Within r²SCAN, a Ga atom (bonded to 4 O; 3.91 Å from the defect) at an O vacancy with one H 3.4 Å away (charge -1; as H on metal; the missing O was bonded to 3 In and 1 Ga; the metals nearest to the vacant site are Ga at 1.5 Å, Zn at 1.9 Å, Ga at 2.2 Å, Zn at 3.2 Å and Ga at 3.3 Å) in non-crystalline InGaZnO4 (remark: not checked against measurements; a learned potential made the glass; metals trap two of the electrons, and in HSE06 such forms are almost never as stable as charge +1; without the cell's charged background, about 0.2 eV higher per unit of positive charge; with the core hole its sign may differ) is found to have a Ga 1s binding energy shift without final-state effects, relative to the Ga average in the defect-free film of -0.40 eV and a Ga 1s binding energy shift in the initial-state approximation, relative to the same atom without the defect of -0.31 eV.
The reaction W-O + H2 → W-H + H-O of one molecule with one W-O bond in amorphous WO3 (at one 2.02 Å bond picked as typical, with the attacked W bonded to 5 O, and the leaving O to 2 W at an angle of 170° to the bond, in the product) was studied in r²SCAN+rVV10 (remark: a learned potential made the glass; other bonds change too; its cells are open ones, with large voids; reducing the cations instead may be far more favourable; the attacked bond doesn't fully break), where its distance between the attacked W and the leaving O equals 2.24 angstrom, its interatomic distance from the attacked W center to the attacking H of the reacting molecule equals 1.73 angstrom, its d(H_attacking–H_transferred) equals 2.80 angstrom and its distance between the leaving O and the transferred H equals 0.97 angstrom.
the vapor-phase conversion of RhCl(PF3)2 to Rh(CH3N(CH3)NH)(PF3)2 by protonolysis with (CH3)2NNH2 (byproduct HCl) was studied in transition-state theory with Eckart tunneling on ωB97M-V//ωB97X-D3(BJ) (remark: this method missed its lab check on rates; overstated, as the saddle lies below the reactants; the pair may be trapped as a complex), where its log10 per-collision reaction probability (HPL, 100 °C) equals -0.7, its log10 per-collision reaction probability (HPL, 200 °C) equals -1.9, its log10 per-collision reaction probability (HPL, 300 °C) equals -2.8 and its log10 per-collision reaction probability (HPL, 400 °C) equals -3.4.
A C atom (in a molecule with no bond to the surface; bonded to 3 H and C; one of 2 alike) of intact adsorbed ZnEt2 on α-cristobalite SiO2(101) slab terminated by 2.4 Me3SiO and 2.4 OH groups per nm² of surface (coverage 0.61 per nm²) was studied in HSE06 ΔSCF on r²SCAN+rVV10 geometries (remark: not checked against measurements; one of several forms of this termination), where its C 1s BE shift relative to C bonded to 3 H and C in isolated gas-phase DEZ equals -1.39 eV.
Sn diffusion by exchange with a vacancy in molybdenum mononitride (Pnma) (on Mo's site, paired with a vacancy of Mo, axes b < c < a, rich limits set by the pure elements or spontaneous vacancies, ignoring other compounds) was studied in optB86b-vdW on r²SCAN geometries (remark: the same calculation in r2SCAN missed its lab check; the perfect host can distort, which makes this less sure; a structure wasn't relaxed in its final electronic state; diffusion in real samples may be far faster), where its Q with thermal equilibrium vacancies (Mo-rich limit) equals 3.09 eV and its Q with thermal equilibrium vacancies (N-rich limit) equals 2.01 eV.
Within r²SCAN+rVV10, the reaction Al(CH3)3(g) + H* → Al(CH3)2* + CH4(g) (exchange with a surface group; the two bonds swap partners) at a surface Si atom on H-covered 4H-SiC(11-20) (1.07 nm² cell) is found to have a change in the slab's outward dipole per supercell on going from the initial surface to the saddle point of 0.06 e Å and a μ_after − μ_before for the surface in this step (per cell, outward component, without any gaseous product) of 0.01 e Å.
Within DFT-LDA, perovskite-phase NaTaO3 ((110) film at 0% biaxial strain, space group P-1, pseudocubic axes a ≤ b) (remark: the same calculation in PBEsol on the r2SCAN+rVV10 structure missed its lab check) is found to have an electronic contribution to the permittivity along a of 5.29, an ε∞ (E ∥ b) of 5.31 and an optical-frequency dielectric constant for E ∥ c of 5.29.
one Nb adatom at the triangular-microfaceted B step of the Cu(111) surface was studied in RPBE (remark: the adatom is metastable, as it's lower once it enters or rearranges the surface; functionals disagree on its spin), where its relative energy of the lower-edge step site (terrace = 0) equals -0.902 eV.